DFT results

- Co7Fe (P4/mmm): DFT-r2SCAN magnetisation μ0M 2.13 T, spin polarisation at the Fermi level -70 %
- Ag3Y2 (Fdd2): DFT-r2SCAN unscreened Drude plasma energy 2.73 eV, smallest principal Drude plasma energy ħω_p 2.58 eV, energy of the lowest-lying plasmon 10.15 eV, negative of the ratio of the real to the imaginary part of the permittivity at 633 nm 1.0, total solar absorptance of an opaque surface 32 %, light transmittance τv of a 10 nm layer 38 %
- ThAsO4Cl (C2/m): DFT-r2SCAN average volume per atom 17.2 Å^3/atom
- Zn3CaRb2F12 (R-3m): DFT-r2SCAN Vzz at the Rb nucleus -0.16 ×10²¹ V/m², asymmetry parameter of the electric field gradient at Rb 0.00, Rb quadrupolar coupling magnitude 0.527 MHz, maximum rubidium nuclear quadrupole resonance (NQR) frequency 0.263 MHz, Vzz at the Ca nucleus 4.77 ×10²¹ V/m², asymmetry parameter of the electric field gradient at Ca 0.00